Calculated properties

amorphous form of InGaZnO<sub>4</sub>, In atom (neighbours O at 2.06, 2.08, 2.11, 2.18 and 2.18 Å; nearest metal Zn at 3.24 Å; 2.16 Å from the defect) at an O vacancy (charge +2; the missing O was bonded to 2 In and 2 Ga; nearest metals In at 2.2 Å, Ga at 2.3 Å, Ga at 2.4 Å, In at 2.7 Å and Ga at 3.3 Å) by r2SCAN (remark: not checked against measurements; a learned potential made the glass; without the cell's charged background, about 0.2 eV higher per unit of positive charge; with the core hole its sign may differ) => initial-state ΔBE(In 1s) vs. the In mean in the defect-free film 0.31 eV, initial-state chemical shift of the In 1s XPS binding energy from the same atom's defect-free value 0.60 eV
amorphous In-Zn oxide (In:Zn = 1:2), In atom (bonded to 6 O; 3.40 Å from the defect) at an O vacancy holding one H (charge -1; as H on metal; the missing O was bonded to 4 Zn; nearest metals Zn at 1.6 Å, Zn at 1.6 Å, Zn at 1.8 Å, Zn at 2.1 Å and Zn at 3.3 Å) by r2SCAN (remark: not checked against measurements; a learned potential made the glass; it may ionize in a larger cell; metals trap two of the electrons, and in HSE06 such forms are almost never as stable as charge +1; without the cell's charged background, about 0.2 eV higher per unit of positive charge; with the core hole its sign may differ) => initial-state ΔBE(In 1s) vs. the In mean in the defect-free film 0.04 eV, initial-state chemical shift of the In 1s XPS binding energy from the same atom's defect-free value 0.02 eV
amorphous In-Ga-Zn oxide (In:Ga:Zn = 4:2:3), In atom (bonded to 5 O; 3.38 Å from the defect) at an O vacancy (charge +2; the missing O was bonded to 4 In; nearest metals In at 2.3 Å, In at 2.5 Å, In at 2.6 Å, Zn at 3.2 Å and In at 3.4 Å) by r2SCAN (remark: not checked against measurements; a learned potential made the glass; without the cell's charged background, about 0.2 eV higher per unit of positive charge; with the core hole its sign may differ) => initial-state ΔBE(In 1s) vs. the In mean in the defect-free film 0.31 eV, initial-state chemical shift of the In 1s XPS binding energy from the same atom's defect-free value 0.17 eV
amorphous oxide with a metal composition of In:Ga:Zn = 2:1:1, In atom (bonded to 5 O and 1 H; to 5 O without the defect; 1.98 Å from the defect) at an O vacancy holding one H (charge -1; as H on metal; the missing O was bonded to 1 Ga and 2 Zn; nearest metals Zn at 1.6 Å, Ga at 1.6 Å, Zn at 2.6 Å, Zn at 2.7 Å and Zn at 3.4 Å) by r2SCAN (remark: not checked against measurements; a learned potential made the glass; it may ionize in a larger cell; metals trap two of the electrons, and in HSE06 such forms are almost never as stable as charge +1; without the cell's charged background, about 0.2 eV higher per unit of positive charge; with the core hole its sign may differ) => initial-state ΔBE(In 1s) vs. the In mean in the defect-free film -0.32 eV, initial-state chemical shift of the In 1s XPS binding energy from the same atom's defect-free value -0.26 eV
amorphous In-Ga oxide (In:Ga = 1:5), In atom (bonded to 5 O and 1 H; to 5 O without the defect; 2.19 Å from the defect) at interstitial H (charge -1; as H on metal; nearest metals Ga at 1.5 Å, In at 2.2 Å, Ga at 2.7 Å, Ga at 3.1 Å and Ga at 3.2 Å) by r2SCAN (remark: not checked against measurements; a learned potential made the glass; usually not the lowest form at this charge; without the cell's charged background, about 0.2 eV higher per unit of positive charge; with the core hole its sign may differ) => initial-state ΔBE(In 1s) vs. the In mean in the defect-free film 0.10 eV, initial-state chemical shift of the In 1s XPS binding energy from the same atom's defect-free value -0.09 eV
amorphous oxide with a metal composition of In:Ga:Zn = 4:1:1, In atom (bonded to 5 O; 3.57 Å from the defect) at an O vacancy with one H 3.5 Å away (charge -1; as H on metal; the missing O was bonded to 2 In and 1 Ga; the metals nearest to the vacant site are In at 1.7 Å, In at 1.8 Å, In at 2.1 Å, In at 3.0 Å and In at 3.6 Å) by r2SCAN (remark: not checked against measurements; a learned potential made the glass; it may ionize in a larger cell; metals trap two of the electrons, and in HSE06 such forms are almost never as stable as charge +1; without the cell's charged background, about 0.2 eV higher per unit of positive charge; with the core hole its sign may differ) => initial-state ΔBE(In 1s) vs. the In mean in the defect-free film 0.41 eV, initial-state chemical shift of the In 1s XPS binding energy from the same atom's defect-free value -0.25 eV
amorphous oxide with a metal composition of In:Ga:Zn = 2:1:2, In atom (bonded to 5 O; 2.58 Å from the defect) at an O vacancy (charge +2; the missing O was bonded to 1 In, 1 Ga and 2 Zn; nearest metals Ga at 2.1 Å, Zn at 2.4 Å, In at 2.6 Å, Zn at 2.8 Å and In at 3.1 Å) by r2SCAN (remark: not checked against measurements; a learned potential made the glass; includes a lasting rearrangement of the glass; without the cell's charged background, about 0.2 eV higher per unit of positive charge; with the core hole its sign may differ) => initial-state ΔBE(In 1s) vs. the In mean in the defect-free film -0.30 eV, initial-state chemical shift of the In 1s XPS binding energy from the same atom's defect-free value -0.08 eV
amorphous In-Ga-O with In:Ga = 1:1, In atom (bonded to 5 O; 3.11 Å from the defect) at an O vacancy holding one H (charge +1; as H on metal; the missing O was bonded to 3 In and 1 Ga; nearest metals In at 2.5 Å, In at 2.5 Å, In at 2.7 Å, Ga at 2.7 Å and In at 3.0 Å) by r2SCAN (remark: not checked against measurements; a learned potential made the glass; includes a lasting rearrangement of the glass; without the cell's charged background, about 0.2 eV higher per unit of positive charge; with the core hole its sign may differ) => initial-state ΔBE(In 1s) vs. the In mean in the defect-free film 0.54 eV, initial-state chemical shift of the In 1s XPS binding energy from the same atom's defect-free value 0.17 eV
amorphous In-Zn-O with In:Zn = 2:1, In atom (bonded to 5 O; to 6 O without the defect; 2.67 Å from the defect) at an O vacancy (charge +2; the missing O was bonded to 2 In and 2 Zn; nearest metals Zn at 2.1 Å, In at 2.4 Å, Zn at 2.5 Å, In at 2.7 Å and In at 3.2 Å) by r2SCAN (remark: not checked against measurements; a learned potential made the glass; without the cell's charged background, about 0.2 eV higher per unit of positive charge; with the core hole its sign may differ) => initial-state ΔBE(In 1s) vs. the In mean in the defect-free film 0.17 eV, initial-state chemical shift of the In 1s XPS binding energy from the same atom's defect-free value 0.44 eV
amorphous In-Zn oxide (In:Zn = 5:1), In atom (with a share of the trapped electrons; neighbours O at 2.19, 2.25, 2.26 and 2.29 Å; nearest metal In at 2.95 Å; 4.56 Å from the defect) at an O vacancy holding one H (charge -1; as H on metal; the missing O was bonded to 3 In; nearest metals In at 1.8 Å, In at 2.1 Å, In at 2.4 Å, In at 3.4 Å and In at 3.6 Å) by r2SCAN (remark: not checked against measurements; a learned potential made the glass; it may ionize in a larger cell; metals trap two of the electrons, and in HSE06 such forms are almost never as stable as charge +1; without the cell's charged background, about 0.2 eV higher per unit of positive charge; with the core hole its sign may differ) => initial-state ΔBE(In 1s) vs. the In mean in the defect-free film 0.22 eV, initial-state chemical shift of the In 1s XPS binding energy from the same atom's defect-free value -0.17 eV
amorphous In-Ga-O with In:Ga = 3:1, In atom (neighbours O at 2.11, 2.12, 2.14, 2.17, 2.21 and 2.57 Å; nearest metal In at 3.22 Å; 2.6 Å from the defect) at interstitial H (charge +1; as a hydroxyl; nearest metals Ga at 2.4 Å, In at 2.6 Å, In at 2.7 Å, In at 2.8 Å and In at 3.1 Å) by r2SCAN (remark: not checked against measurements; a learned potential made the glass; without the cell's charged background, about 0.2 eV higher per unit of positive charge; with the core hole its sign may differ) => initial-state ΔBE(In 1s) vs. the In mean in the defect-free film 0.20 eV, initial-state chemical shift of the In 1s XPS binding energy from the same atom's defect-free value 0.27 eV
amorphous oxide with a metal composition of In:Ga:Zn = 1:3:2, In atom (bonded to 5 O and 1 H; to 5 O without the defect; 1.89 Å from the defect) at interstitial H (charge -1; as H on metal; nearest metals In at 1.9 Å, Ga at 1.9 Å, Zn at 2.0 Å, Ga at 3.1 Å and Ga at 3.3 Å) by r2SCAN (remark: not checked against measurements; a learned potential made the glass; usually not the lowest form at this charge; without the cell's charged background, about 0.2 eV higher per unit of positive charge; with the core hole its sign may differ) => initial-state ΔBE(In 1s) vs. the In mean in the defect-free film 0.24 eV, initial-state chemical shift of the In 1s XPS binding energy from the same atom's defect-free value -0.20 eV
amorphous oxide with a metal composition of In:Ga:Zn = 3:1:1, In atom (bonded to 5 O; 2.97 Å from the defect) at an O vacancy with one H 3.9 Å away (charge +1; as H on metal; the missing O was bonded to 1 In and 3 Zn; the metals nearest to the vacant site are Zn at 2.0 Å, Zn at 2.1 Å, Zn at 2.4 Å, In at 2.5 Å and In at 3.0 Å) by r2SCAN (remark: not checked against measurements; a learned potential made the glass; without the cell's charged background, about 0.2 eV higher per unit of positive charge; with the core hole its sign may differ) => initial-state ΔBE(In 1s) vs. the In mean in the defect-free film 0.06 eV, initial-state chemical shift of the In 1s XPS binding energy from the same atom's defect-free value 0.24 eV
amorphous oxide with a metal composition of In:Ga:Zn = 1:3:6, In atom (bonded to 5 O; to 6 O without the defect; 2.45 Å from the defect) at an O vacancy (charge 0; the missing O was bonded to 3 In and 1 Zn; nearest metals In at 2.0 Å, Zn at 2.4 Å, In at 2.5 Å, In at 2.5 Å and In at 3.0 Å) by r2SCAN (remark: not checked against measurements; a learned potential made the glass; it may ionize in a larger cell; with the core hole its sign may differ) => initial-state ΔBE(In 1s) vs. the In mean in the defect-free film 0.11 eV, initial-state chemical shift of the In 1s XPS binding energy from the same atom's defect-free value 0.38 eV
amorphous oxide with a metal composition of In:Ga:Zn = 2:3:1, In atom (neighbours O at 2.07, 2.12, 2.20 and 2.23 Å; H at 1.78 Å; nearest metal Ga at 3.02 Å; 1.78 Å from the defect) at an O vacancy with one H 2.6 Å away (charge -1; as H on metal; the missing O was bonded to 3 In; the metals nearest to the vacant site are In at 1.5 Å, In at 2.0 Å, In at 2.3 Å, Ga at 3.1 Å and Zn at 3.2 Å) by r2SCAN (remark: not checked against measurements; a learned potential made the glass; metals trap two of the electrons, and in HSE06 such forms are almost never as stable as charge +1; without the cell's charged background, about 0.2 eV higher per unit of positive charge; with the core hole its sign may differ) => initial-state ΔBE(In 1s) vs. the In mean in the defect-free film -0.24 eV, initial-state chemical shift of the In 1s XPS binding energy from the same atom's defect-free value 0.12 eV
amorphous In-Ga-O with In:Ga = 1:2, In atom (bonded to 5 O; to 6 O without the defect; 3.99 Å from the defect) at interstitial H (charge -1; as H on metal; nearest metals Ga at 1.6 Å, In at 1.9 Å, Ga at 2.9 Å, Ga at 3.3 Å and In at 3.6 Å) by r2SCAN (remark: not checked against measurements; a learned potential made the glass; usually not the lowest form at this charge; without the cell's charged background, about 0.2 eV higher per unit of positive charge; with the core hole its sign may differ) => initial-state ΔBE(In 1s) vs. the In mean in the defect-free film -0.23 eV, initial-state chemical shift of the In 1s XPS binding energy from the same atom's defect-free value -0.24 eV
amorphous form of In<sub>2</sub>O<sub>3</sub>, In atom (neighbours O at 2.14, 2.17, 2.18, 2.25 and 2.28 Å; H at 1.85 Å; nearest metal In at 3.21 Å; 1.85 Å from the defect) at interstitial H (charge -1; as H on metal; nearest metals In at 1.9 Å, In at 2.8 Å, In at 2.8 Å, In at 3.1 Å and In at 3.5 Å) by r2SCAN (remark: not checked against measurements; a learned potential made the glass; usually not the lowest form at this charge; without the cell's charged background, about 0.2 eV higher per unit of positive charge; with the core hole its sign may differ) => initial-state ΔBE(In 1s) vs. the In mean in the defect-free film -0.18 eV, initial-state chemical shift of the In 1s XPS binding energy from the same atom's defect-free value -0.42 eV
amorphous In-Ga-Zn oxide (In:Ga:Zn = 5:1:6), In atom (bonded to 6 O; 2.72 Å from the defect) at interstitial H (charge -1; as a hydroxyl; nearest metals Zn at 2.4 Å, Zn at 2.4 Å, Zn at 2.4 Å, Ga at 2.6 Å and In at 2.7 Å) by r2SCAN (remark: not checked against measurements; a learned potential made the glass; it may ionize in a larger cell; metals trap two of the electrons, and in HSE06 such forms are almost never as stable as charge +1; includes a lasting rearrangement of the glass; without the cell's charged background, about 0.2 eV higher per unit of positive charge; with the core hole its sign may differ) => initial-state ΔBE(In 1s) vs. the In mean in the defect-free film -0.30 eV, initial-state chemical shift of the In 1s XPS binding energy from the same atom's defect-free value -0.05 eV
amorphous In-Zn-O with In:Zn = 1:1, In atom (bonded to 5 O; 3.60 Å from the defect) at an O vacancy (charge 0; the missing O was bonded to 3 In; nearest metals In at 2.0 Å, In at 2.3 Å, In at 2.6 Å, Zn at 3.2 Å and Zn at 3.3 Å) by r2SCAN (remark: not checked against measurements; a learned potential made the glass; it may ionize in a larger cell; with the core hole its sign may differ) => initial-state ΔBE(In 1s) vs. the In mean in the defect-free film 0.30 eV, initial-state chemical shift of the In 1s XPS binding energy from the same atom's defect-free value 0.08 eV
amorphous oxide with a metal composition of In:Ga:Zn = 10:1:1, In atom (bonded to 5 O; 3.43 Å from the defect) at an O vacancy holding two H (charge +2; as one H on metal and a hydroxyl; the missing O was bonded to 3 In and 1 Ga; nearest metals Ga at 1.8 Å, In at 2.2 Å, In at 2.5 Å, In at 2.8 Å and In at 3.6 Å) by r2SCAN (remark: not checked against measurements; a learned potential made the glass; includes a lasting rearrangement of the glass; without the cell's charged background, about 0.2 eV higher per unit of positive charge; with the core hole its sign may differ) => initial-state ΔBE(In 1s) vs. the In mean in the defect-free film -0.10 eV, initial-state chemical shift of the In 1s XPS binding energy from the same atom's defect-free value 0.06 eV
amorphous In-Ga oxide (In:Ga = 2:1), In atom (bonded to 6 O; 3.89 Å from the defect) at an O vacancy (charge 0; the missing O was bonded to 2 In and 1 Ga; nearest metals Ga at 1.5 Å, In at 1.9 Å, In at 2.4 Å, In at 3.2 Å and Ga at 3.3 Å) by r2SCAN (remark: not checked against measurements; a learned potential made the glass; with the core hole its sign may differ) => initial-state ΔBE(In 1s) vs. the In mean in the defect-free film 0.26 eV, initial-state chemical shift of the In 1s XPS binding energy from the same atom's defect-free value -0.13 eV
amorphous In-Ga-Zn oxide (In:Ga:Zn = 3:2:1), In atom (bonded to 5 O; to 6 O without the defect; 2.92 Å from the defect) at interstitial H (charge +1; as a hydroxyl; nearest metals Ga at 2.4 Å, Ga at 2.6 Å, Ga at 2.6 Å, In at 2.6 Å and In at 2.9 Å) by r2SCAN (remark: not checked against measurements; a learned potential made the glass; without the cell's charged background, about 0.2 eV higher per unit of positive charge; with the core hole its sign may differ) => initial-state ΔBE(In 1s) vs. the In mean in the defect-free film 0.43 eV, initial-state chemical shift of the In 1s XPS binding energy from the same atom's defect-free value 0.05 eV
amorphous In-Ga-Zn oxide (In:Ga:Zn = 1:2:1), In atom (bonded to 5 O; 3.73 Å from the defect) at an O vacancy holding two H (charge +2; as one H on metal and a hydroxyl; the missing O was bonded to 2 In, 1 Ga and 1 Zn; nearest metals Zn at 2.0 Å, In at 2.2 Å, In at 2.3 Å, Ga at 2.5 Å and In at 3.4 Å) by r2SCAN (remark: not checked against measurements; a learned potential made the glass; without the cell's charged background, about 0.2 eV higher per unit of positive charge; with the core hole its sign may differ) => initial-state ΔBE(In 1s) vs. the In mean in the defect-free film 0.39 eV, initial-state chemical shift of the In 1s XPS binding energy from the same atom's defect-free value -0.05 eV
amorphous In-Ga-Zn oxide (In:Ga:Zn = 1:4:1), In atom (bonded to 5 O; 3.80 Å from the defect) at interstitial H (charge -1; as H on metal; nearest metals Ga at 1.6 Å, Ga at 2.1 Å, In at 3.1 Å, Ga at 3.3 Å and Ga at 3.4 Å) by r2SCAN (remark: not checked against measurements; a learned potential made the glass; usually not the lowest form at this charge; includes a lasting rearrangement of the glass; without the cell's charged background, about 0.2 eV higher per unit of positive charge; with the core hole its sign may differ) => initial-state ΔBE(In 1s) vs. the In mean in the defect-free film 0.40 eV, initial-state chemical shift of the In 1s XPS binding energy from the same atom's defect-free value 0.02 eV
amorphous oxide with a metal composition of In:Ga:Zn = 3:1:2, In atom (neighbours O at 2.08, 2.17, 2.18, 2.24 and 2.26 Å; H at 1.96 Å; nearest metal In at 3.16 Å; 1.96 Å from the defect) at an O vacancy holding two H (charge +2; as one H on metal and a hydroxyl; the missing O was bonded to 4 In; nearest metals In at 2.1 Å, In at 2.3 Å, In at 2.3 Å, In at 2.6 Å and Ga at 3.5 Å) by r2SCAN (remark: not checked against measurements; a learned potential made the glass; without the cell's charged background, about 0.2 eV higher per unit of positive charge; with the core hole its sign may differ) => initial-state ΔBE(In 1s) vs. the In mean in the defect-free film 0.04 eV, initial-state chemical shift of the In 1s XPS binding energy from the same atom's defect-free value -0.06 eV
amorphous In-Zn-O with In:Zn = 1:5, In atom (bonded to 5 O; 2.98 Å from the defect) at an O vacancy holding two H (charge +2; as one H on metal and a hydroxyl; the missing O was bonded to 4 Zn; nearest metals Zn at 1.7 Å, Zn at 2.0 Å, Zn at 2.2 Å, Zn at 2.6 Å and In at 3.1 Å) by r2SCAN (remark: not checked against measurements; a learned potential made the glass; includes a lasting rearrangement of the glass; without the cell's charged background, about 0.2 eV higher per unit of positive charge; with the core hole its sign may differ) => initial-state ΔBE(In 1s) vs. the In mean in the defect-free film 0.03 eV, initial-state chemical shift of the In 1s XPS binding energy from the same atom's defect-free value -0.12 eV